Task: estimate the r²SCAN result for tetragonal Cu2FeRh in P4/mmm.
Answer: DOS within ~0.2 eV of E_F 0.629 states/eV per atom, ⟨v_F⟩ 3.290 10⁵ m/s, spin polarization near E_F -56.95 %, VRH shear modulus G 63.50 GPa, Young's modulus (Voigt–Reuss–Hill average) 171.0 GPa and elastic modulus C11 231.1 GPa

Q: What does HSE give for rhombohedral ordered Sn0.5Si1.5O3 in R3 (R3 order with 50% unlike pairs) (remark: doubtful: it includes the strain energy of another functional's geometry)?
A: The energy measured from that of the R3 ordering with an unlike-pair fraction of 46% is -227.3 meV atom⁻¹.